DFT results

At the r²SCAN level, the (0001) surface of Hf11Ge2N10 (P-3m1) (remark: perhaps lowered by a distortion) shows a surface energy of 0.2 J/m^2.
At the r²SCAN level, the (21-3) surface of alpha-Bi2O3 (P21/c) shows a surface energy of 0.4 J/m^2.
According to r2SCAN+rVV10, CaC2-type barium peroxide has a magnetization M of 0.0 μ_B/atom.
According to r²SCAN, NaPt (P-6m2) has a magnetization M of 0.0 μ_B/atom.
At the r2SCAN+U level, the v_O^0 defect in Sr2NiIrO6 (Pmn2_1) (in the oxygen-rich limit) shows a defect formation energy of 2.0 eV.
At the r²SCAN level, the (100) surface of SrNiGa2Ge (I4mm) (no spin) shows a surface energy of 0.9 J/m^2.
According to r2SCAN+U, the (01-12) surface of MnHf(BO3)2 (R-3) (on: cation) has an energy change upon H2O adsorption on a metal or metalloid ion of -0.83 eV, an energy change upon NH3 adsorption on a metal or metalloid ion of -0.97 eV and a ΔΔE_ads(H2O − NH3) at a metal/metalloid ion site of 0.14 eV.
At the r2SCAN+rVV10 level, Mg2SiSe4 (I-4) shows a bulk modulus B of 38 GPa.
According to r2SCAN+rVV10, CaCd5As2Cl6 (P-3m1) has a formation energy of -1.3 eV atom⁻¹.
According to HSE06, CdBeTe2 (Pmc2_1) has a calculated minimum vertical gap between the valence and conduction bands of 2.46 eV.
At the r²SCAN level, an InAl2BO6(111) slab (Pnma) (remark: may be polar) shows a surface energy of 1.6 J/m^2.
According to r2SCAN+rVV10, LiF (lithium fluoride) (gap: HSE06, wavelength: 589, thickness: 500) has a calculated Kane energy parameter of the lowest vertical band-to-band transition of 9.08 eV.
According to r²SCAN, Hf4Zr2Sn3N4 (P3m1) has a formation energy of -1.3 eV atom⁻¹.
At the DD-r2SCANH with spin-orbit coupling level, Na2HgTe (Fm-3m) shows a DD-r2SCANH minimum direct gap minus fundamental gap of 0.00 eV.
At the GW (G0W0 from r2SCAN) level, AuSbP2F12 (Cmce) (start: r²SCAN) shows a calculated VBM–CBM gap of 7.8 eV.
At the r²SCAN level, MgBeSe2 (I-42d) shows a mass density of 3.72 g/cm^3, a formation energy with respect to competing phases of 44 meV per atom and a cohesive energy per atom of 3.80 eV atom⁻¹.
According to r2SCAN+U, PtTi4O10 (I41/a) has an elastic shear modulus of 63 GPa and a tensile modulus of 170 GPa.
According to r²SCAN, a NiAlSi(11-20) slab (P3m1) (spin polarisation off) has a vacuum work function of 4.8 eV.
At the r2SCAN+rVV10 level, SnGeSe2 (Pmc21) shows a bulk modulus B of 30 GPa.
At the r2SCAN+rVV10 level, Ba2La5MgGa12 (R-3m) (remark: with most of the surface rearranged) shows a mean surface energy of the equilibrium morphology of 0.82 J/m^2, a largest {hkl} Wulff area fraction of 48 %, a flatness of the equilibrium crystal habit of 2.03, an elongation of the Wulff polyhedron of 1, a sphericity of the Wulff shape of 0.84 and an energy of formation of a 5 nm nanocrystal of -0.491 eV atom⁻¹.
At the r2SCAN+rVV10 level, the v_Ag^0 defect in rocksalt silver chloride (in the silver-rich limit) shows a defect formation energy of 0.7 eV.
At the r2SCAN+rVV10 level, D019 Ni3In shows a mass density of 9.64 g/cm^3, a cohesive energy per atom of 4.41 eV atom⁻¹ and a density of states at the Fermi level of 0.657 per eV per atom.
At the r²SCAN level, MnFeCo6 (Amm2) shows a mass density of 8.49 g/cm^3, a formation energy with respect to competing phases of 10 meV per atom, a cohesive energy per atom of 4.64 eV atom⁻¹ and a density of states at the Fermi level of 0.70 per eV per atom.
According to r²SCAN, a Na2CaPd2(001) slab (I4/mmm) has a vacuum work function of 2.4 eV.